K2NaS3 (Amm2, #38) by HSE06, on r2SCAN+rVV10's cells => HSE06 gap pressure coefficient ∂Eg/∂p -23.6 meV per GPa
Rb2AgNbS4 (I-4, #82) by HSE06, on r2SCAN's cells => HSE06 gap pressure coefficient ∂Eg/∂p -104.5 meV per GPa
Cs2ScInF6 (Fm-3m, #225) by HSE06, on r2SCAN's cells => HSE06 gap pressure coefficient ∂Eg/∂p -94.6 meV per GPa, V(dE_g/dV) from HSE06 3.59 eV
K3Na2Se4I (R-3m) by HSE06, on r2SCAN+rVV10's cells => HSE06 gap pressure coefficient ∂Eg/∂p 3.1 meV per GPa
sodium telluride (Fm-3m, #225) by HSE06, on r2SCAN's cells => HSE06 gap pressure coefficient ∂Eg/∂p 142.6 meV per GPa
Cs2PdI6 (Fm-3m, #225) by HSE06, on r2SCAN+rVV10's cells => HSE06 gap pressure coefficient ∂Eg/∂p -214.2 meV per GPa
Li2ZrN2 (P-3m1) by HSE06, on r2SCAN's cells => HSE06 gap pressure coefficient ∂Eg/∂p 3.3 meV per GPa
CsMgAuSe2 (Cccm) by HSE06, on r2SCAN's cells => HSE06 gap pressure coefficient ∂Eg/∂p -182.2 meV per GPa
K2ZnSi (Cmcm, #63) by HSE06, on r2SCAN's cells => HSE06 gap pressure coefficient ∂Eg/∂p -37.3 meV per GPa
In2PaF7 (C2/c) by HSE06, on r2SCAN's cells => HSE06 gap pressure coefficient ∂Eg/∂p -113.6 meV per GPa, V(dE_g/dV) from HSE06 2.93 eV
vacancy-ordered double perovskite cesium tellurium bromide by HSE06, on r2SCAN's cells => HSE06 gap pressure coefficient ∂Eg/∂p -198.0 meV per GPa
CsNaTe (P4/nmm, #129) by HSE06, on r2SCAN's cells => HSE06 gap pressure coefficient ∂Eg/∂p 193.1 meV per GPa
vacancy-ordered double perovskite cesium platinum iodide by HSE06, on r2SCAN+rVV10's cells => HSE06 gap pressure coefficient ∂Eg/∂p -208.7 meV per GPa
K4WO4Te (Pm, #6) by HSE06, on r2SCAN+rVV10's cells => HSE06 gap pressure coefficient ∂Eg/∂p 192.8 meV per GPa
Cs2KTlBr6 (Fm-3m, #225) by HSE06, on r2SCAN+rVV10's cells => HSE06 gap pressure coefficient ∂Eg/∂p 115.6 meV per GPa
Ca3LaSbTe3 (P4/mmm, #123) by HSE06, on r2SCAN's cells => HSE06 gap pressure coefficient ∂Eg/∂p -75.9 meV per GPa, V(dE_g/dV) from HSE06 3.32 eV
Cs3SeS2 (P-62m) by HSE06, on r2SCAN+rVV10's cells => HSE06 gap pressure coefficient ∂Eg/∂p -197.7 meV per GPa
Na2Sr2NCl3 (R-3m) by HSE06, on r2SCAN's cells => HSE06 gap pressure coefficient ∂Eg/∂p 110.4 meV per GPa
cesium oxide (Pnma, #62) by HSE06, on r2SCAN+rVV10's cells => HSE06 gap pressure coefficient ∂Eg/∂p 370.0 meV per GPa
CsRb3S2 (P-4m2, #115) by HSE06, on r2SCAN's cells => HSE06 gap pressure coefficient ∂Eg/∂p 128.6 meV per GPa
Cd2AuScTe4 (R-3m) by HSE06, on r2SCAN's cells => HSE06 gap pressure coefficient ∂Eg/∂p -84.6 meV per GPa
Y6OsI10 (P-1) by HSE06, on r2SCAN+rVV10's cells => HSE06 gap pressure coefficient ∂Eg/∂p -56.8 meV per GPa, V(dE_g/dV) from HSE06 1.17 eV
LiCu3S2 (P21, #4) by HSE06, on r2SCAN's cells => HSE06 gap pressure coefficient ∂Eg/∂p -111.5 meV per GPa
Y6NiI10 (P-1, #2) by HSE06, on r2SCAN+rVV10's cells => HSE06 gap pressure coefficient ∂Eg/∂p -107.0 meV per GPa, V(dE_g/dV) from HSE06 2.33 eV
half-Heusler TiPdSn (F-43m, #216) by HSE06, on r2SCAN's cells => HSE06 gap pressure coefficient ∂Eg/∂p 6.8 meV per GPa